Compound & Space group & System & Functional & Theoretical bandgap [eV] \\
\hline
CdSiCl6 & R3 & sheet, 2 layers & HSE06 & 5.09 \\